LAK on r2SCAN+rVV10 geometries gives hexagonal MoTe₂ (2H, P63/mmc) with 12.5% Ta occupancy of the Mo site (1.6×10²¹ Ta atoms/cm³) (non-SOC calculation, bulk layered phase, ordered array of charge-neutral dopants, undoped lattice constants from r2SCAN+rVV10) (remark: not checked against measurements) a spin splitting of the valence band edge (minority minus majority) of 0.063 eV.